compound  symmetry  method  result
cubic Ba₂RuIrGa₆  Fm3̄m  r2SCAN  heat of formation -0.5 eV/atom
orthorhombic Ca₂Au₄Zn₅  Fmmm  r2SCAN  ε_2 at 3 eV excluding the intraband (Drude) term 7.2; ε_2 at 5 eV excluding the intraband (Drude) term 4.6
orthorhombic Ca₂ZnSb₂  Ibam  r2SCAN+rVV10  modulus of elasticity in shear 23.3 GPa; modulus of elasticity 59.9 GPa; Poisson's ratio 0.28; density ρ 4.63 g/cm3; bulk modulus of elasticity 46.2 GPa; elastic anisotropy index Aᵁ 0.15
orthorhombic CoNiP₂  Pmc2₁  r2SCAN  Co 3d orbital occupancy per atom 8.0; mean energy of the filled cobalt 3d states measured from the Fermi level -2.59 eV; Ni 3d orbital occupancy per atom 8.8; mean energy of the filled nickel 3d states measured from the Fermi level -3.09 eV; P 3p orbital occupancy per atom 3.6; mean energy of the filled phosphorus 3p states measured from the Fermi level -5.22 eV
tetragonal Sc₅InGe₂  I4/mcm  r2SCAN  real part of the dielectric constant at a wavelength of 633 nm -0.15; ε_2 at 633 nm 12
monoclinic MgMn₂Pd₃  P2/m  r2SCAN  Bader volume averaged over Mg sites 5.4 Å^3; Bader volume averaged over Mn sites 11.8 Å^3; Bader volume averaged over Pd sites 20.4 Å^3
monoclinic AsOF  P2₁  r2SCAN+rVV10  modulus of elasticity in shear 10.2 GPa; modulus of elasticity 24.3 GPa; Poisson's ratio 0.19; density ρ 3.81 g/cm3; bulk modulus of elasticity 10.7 GPa; elastic anisotropy index Aᵁ 5.6
monoclinic Ca₃AuZn₃  C2/m  r2SCAN  real part of the dielectric constant at a wavelength of 633 nm -10; ε_2 at 633 nm 9.4